DFT results

LAK + a Boltzmann-Landauer line model run on polycrystalline fluorite NiSi2 interconnect line with a 1 nm nonconducting liner, trench twice as deep as wide, 295 K, diffuse walls, no grain boundaries (remark: not checked against measurements; some of the line model's inputs missed their lab checks) finished: resistance per length (12 nm wide trench) = 1050 Ω/μm
r2SCAN + a Boltzmann-Landauer line model run on a polycrystalline CsCl-type NiAl interconnect line with a 1 nm nonconducting liner, trench twice as deep as wide, 295 K, diffuse walls, grains as long as the conductor is wide (remark: not checked against measurements; some of the line model's inputs missed their lab checks; the grain boundaries' resistance may not be converged; the grain boundaries' resistance may depend on the cell) finished: resistance per length (8 nm wide trench) = 3000 Ω/μm, resistance per length (10 nm wide trench) = 1440 Ω/μm, resistance per length (15 nm wide trench) = 415 Ω/μm, resistance per length (20 nm wide trench) = 183 Ω/μm, resistance per length (50 nm wide trench) = 17.1 Ω/μm, resistance per length (12 nm wide trench) = 811 Ω/μm